First-principles data

Within DFT (PBEsol), the (001) surface of PbCrO4 (P21/c) (3.5 Å film) (remark: doubtful) is found to have an ionization energy of 7.35 eV.

a Sn2Ge2SeTe3(010) slab (Cm) (d_slab = 10.8 Å) was studied in DFT (PBE), where its surface energy equals 0.25 J/m2.